gas-phase reaction SiF(OMe)3 → Si(OMe)3 + F by ωB97M(2)//PBE0-D3(BJ) => BDE at 298 K 682.2 kJ/mol
the gas-phase reaction TiCl2(NMe2)2 → TiCl(NMe2)2 + Cl by ωB97M-V//PBE0-D3(BJ) => BDE at 298 K 425.7 kJ/mol, Gibbs free energy of reaction at 298 K and 1 bar 384 kJ/mol, Gibbs free energy of reaction at 500 K and 1 bar 356 kJ/mol, Gibbs free energy of reaction at 700 K and 1 bar 328 kJ/mol
gas-phase reaction HfCl4(NH2Me) → HfCl4 + MeNH2 by ωB97M-V//PBE0-D3(BJ) (remark: not checked against measurements) => BDE at 298 K 109.3 kJ/mol, Gibbs free energy of reaction at 298 K and 1 bar 64 kJ/mol, Gibbs free energy of reaction at 500 K and 1 bar 33 kJ/mol, Gibbs free energy of reaction at 700 K and 1 bar 3 kJ/mol
gas-phase reaction Sr(acac)2 → Sr(acac) + acac, acac: acetylacetonato by ωB97M-V//PBE0-D3(BJ) (remark: not checked against measurements) => BDE at 298 K 495.0 kJ/mol, Gibbs free energy of reaction at 298 K and 1 bar 436 kJ/mol, Gibbs free energy of reaction at 500 K and 1 bar 392 kJ/mol, Gibbs free energy of reaction at 700 K and 1 bar 350 kJ/mol
gas-phase reaction SiH3(NEtMe) → SiH2(NEtMe) + H by CCSD(T)//PBE0-D3(BJ) => BDE at 298 K 372.8 kJ/mol
the gas-phase reaction YCl → Y + Cl by CCSD(T)//PBE0-D3(BJ) (remark: not checked against measurements; the program warned about an electronic state) => BDE at 298 K 510.6 kJ/mol
gas-phase reaction InCl2(NHiPr) → InCl2 + NHiPr by CCSD(T)//PBE0-D3(BJ) (remark: not checked against measurements) => BDE at 298 K 270.2 kJ/mol
gas-phase reaction IF5 → IF4 + F by CCSD(T)//PBE0-D3(BJ) (remark: not checked against measurements) => BDE at 298 K 382.0 kJ/mol
gas-phase reaction TiF → Ti + F by ωB97M(2)//PBE0-D3(BJ) (remark: a ground state's spin is unsure) => BDE at 298 K 556.4 kJ/mol
the gas-phase reaction MgCl(NEt2) → MgCl + NEt2 by ωB97M-V//PBE0-D3(BJ) (remark: not checked against measurements) => BDE at 298 K 297.1 kJ/mol, Gibbs free energy of reaction at 298 K and 1 bar 249 kJ/mol, Gibbs free energy of reaction at 500 K and 1 bar 216 kJ/mol, Gibbs free energy of reaction at 700 K and 1 bar 182 kJ/mol
the gas-phase reaction SnHEt3 → SnHEt2 + Et by ωB97M-V//PBE0-D3(BJ) => BDE at 298 K 269.4 kJ/mol, Gibbs free energy of reaction at 298 K and 1 bar 213 kJ/mol, Gibbs free energy of reaction at 500 K and 1 bar 172 kJ/mol, Gibbs free energy of reaction at 700 K and 1 bar 132 kJ/mol
the gas-phase reaction Ir(MeCp)(C2H4)2 → Ir(MeCp)(C2H4) + C2H4 by PBE0-D3(BJ) (remark: not checked against measurements) => BDE at 298 K 206.6 kJ/mol, reaction entropy at 298 K and 1 bar 173 J/(mol K)